DFT results

β-InSe (P6<sub>3</sub>/mmc)
functional: r²SCAN+rVV10
magnetic moment: 0.00 μB per atom

GeTe<sub>2</sub> (P-3m1)
functional: r²SCAN+D4
magnetic moment: 0.00 μB per atom

Ti<sub>2</sub>NbSb (P4/mmm)
functional: DFT-PBEsol
magnetic moment: 0.00 μB per atom

CuBC4N4 (P-43m)
functional: DFT-r2SCAN
magnetic moment: 0.00 μB per atom

Mg7In5 (Cmmm)
functional: DFT-r2SCAN
magnetic moment: 0.00 μB per atom

SrYScO<sub>4</sub> (Pnma)
functional: r²SCAN+rVV10
magnetic moment: 0.00 μB per atom

Ni<sub>2</sub>In<sub>3</sub> (P-3m1)
functional: DFT-r2SCAN
magnetic moment: 0.00 μB per atom

ordered Cd<sub>0.8</sub>Zn<sub>0.2</sub>Se (R3m)
functional: r²SCAN+rVV10
magnetic moment: 0.00 μB per atom